crystal, system, method, remark, result
InGaZnO4 (amorphous), "reaction Zn-O + H2 → Zn-H + H-O of one molecule with one Zn-O bond, one representative site: d(Zn–O) = 2.05 Å, attacked Zn neighbors 5 O, leaving O neighbors 2 In + 2 Zn, ∠Zn–O–X = 94°, 101°, 118° from this bond", r2SCAN+rVV10, "a learned potential made the glass; reducing the cations instead may be far more favourable; rough, as the saddle's unstable mode wasn't resolved", zero-point vibrational energy (ZPVE) correction to the saddle-point energy relative to the free molecule and the gas-free glass 0.18 eV
SrTiO3 (amorphous), "reaction Ti-O + NH3 → Ti-NH2 + H-O of one molecule with one Ti-O bond, at one 1.92 Å bond picked as typical, with the attacked Ti bonded to 5 O, and the leaving O to 3 Ti and 2 Sr at angles of 84°, 92°, 102° and 114° to the bond", r2SCAN+rVV10, a learned potential made the glass; other bonds change too; the attacked bond doesn't fully break, zero-point vibrational energy (ZPVE) correction to the saddle-point energy relative to the free molecule and the gas-free glass -0.01 eV; zero-point energy correction to the reaction energy (relative to the free gas and the empty glass) 0.06 eV
InN(0001) surface with spectator H adatoms away from the reaction site, "reaction SiH2(g) + NH2* → NH(SiH3)* (insertion in a surface bond) at a surface In atom, three out of four top-layer atoms carry H, as does an In next to the site, 1.30 nm² simulation cell", r2SCAN+rVV10, a structure isn't fully relaxed; the surface rearranged as it relaxed, "zero-point vibrational energy (ZPVE) correction to the TS energy, relative to the separated reactants -0.05 eV; zero-point energy correction to the adsorption energy before reaction 0.20 eV; ZPE(product) − ZPE(separated reactants) 0.06 eV"
Si4O5N2 (amorphous), "reaction Si-N + HCl → Si-Cl + H-N of one molecule with one Si-N bond, breaking one 1.62 Å bond, chosen for its low saddle-point energy, between an attacked Si with 4 N ligands and a leaving N linking 2 Si at an angle of 142°", r2SCAN+rVV10, a learned potential made the glass; the attacked bond doesn't fully break, zero-point vibrational energy (ZPVE) correction to the saddle-point energy relative to the free molecule and the gas-free glass 0.02 eV; zero-point energy correction to the reaction energy (relative to the free gas and the empty glass) 0.17 eV
amorphous Si3N4 with 4.3 NH2 and 4.3 NH per nm², "etch step (*N)SiF3 + HF(g) + H2O(g) → *NH + H2O(g) + SiF4(g) (HF breaking the last Si-N back bond, with H2O as the proton's relay; once the site has reacted with 2 HF), at the Si that starts bonded to F at 1.58, F at 1.58, F at 1.58 and N at 1.67 Å, whose 1.67 Å bond breaks, 1.16 nm² cell", r2SCAN+rVV10, "one patch of a glass that a learned potential made; one site of one small amorphous model; the surface is metastable, as it has a lower form", zero-point vibrational energy (ZPVE) contribution to the transition state energy relative to isolated reactants 0.12 eV